compound; symmetry; case; method; remark; calculated band gap [eV]; experimental value
CaNiAu; Imma; -; HSEsol; -; 0.0; -
Rh2O3(II)-type indium(III) oxide; -; -; DFT-HSE06; -; 2.5; In2O3 (bixbyite, Ia-3): band gap 2.75 eV (indirect)
BaRaPd2O6; P3m1; -; DFT-r2SCAN; -; 1.9; -
ordered Mg0.2Cd0.8O; I-4; -2.25% strain along [001], no Poisson relaxation; DFT-HSE06; -; 1.7; -
Al3N2As; I-4m2; -; MVS; doubtful: the gap is so narrow that the bands may be crossed or inverted; 0.1; -
CaRuCdH6; Cm; -; DFT-HSE06; -; 3.9; -
Ta3Pt4Cu; Pmmm; on the lattice of Ta3Ru4Cu; r²SCAN+SOC; -; 0.0; -
silicon carbide; Cmmm; shear strain of +4.5% between the [010] and [100] directions; vdW-DF3-opt1; -; 0.0; unstrained SiC (α, P63mc): band gap 3.02 eV (indirect)
Cu2In; P4/nmm; -; DFT-HSE06; -; 0.0; -
YAu2In2; I4/mmm; -; AM05; -; 0.0; -
In2ZrF6; C2/m; +1% uniaxial strain along [100]; HISS; -; 3.6; -
ScGe2GaSeS4; Cm; on the lattice of ScGe2SbSeS4; DFT-PBEsol; -; 0.3; -
half-Heusler ZrPdSn; -; +2% biaxial strain parallel to (111), zero out-of-plane strain; DFT-HSE06; -; 0.5; -
KHCl2; I4/mcm; -; DFT (LDA); -; 5.5; -
Mg2Zr2Ag; I4/mmm; -; DFT-PBEsol; -; 0.0; -
germanium(IV) sulfide; Fdd2; uniaxial strain ∥ [010]: +0.8%; HSE12s; -; 3.7; unstrained GeS2 (amorphous): optical gap 3.07 eV
Sr6S5Te; C2/m; with the lattice vectors of Ba6S5Te; DFT-HSE06; -; 3.4; -
manganese(II) sulfide; Cmc21; -; r²SCANh; -; 3.6; -
InAl5Sb6; P3m1; -; DFT-HSE06; -; 1.2; -
HfPd6Zn; P4/mmm; -; HISS; -; 0.0; -
Ba2PtZn; Amm2; -; DFT-HSE06; -; 0.0; -
ordered Cs0.4Na0.6H; C2/m; -; r²SCAN+D4; -; 3.3; -
Mg2ZnN2; I4/mmm; -3.6% biaxial strain parallel to (100), zero out-of-plane strain; DFT-HSE06; -; 0.9; -
TiVC; Pmn21; -; HSE12+SOC; -; 0.0; -